Calculated properties

| compound | case | theory | remark | harmonic wavenumber [cm-1] |
|---|---|---|---|---|
| (101) surface of α-cristobalite SiO2 with 4.9 Q³ silanols/nm² | band of the antisymmetric Si-C stretch of CH3 bonded to Si (mixed with the rock of CH3 bonded to Si; one mode per cell) at the reacting site before the step O-SiMe3* + InMe3 → O-InMe2* + SiMe4 (earlier: SiMe3(NMe2) binds at O-H and loses NMe2 as HNMe2), cell area 1.6 nm² | DFT-PBEsol | such values missed their lab check in r2SCAN+rVV10; less sure, as it couples to atoms that were held | 670 |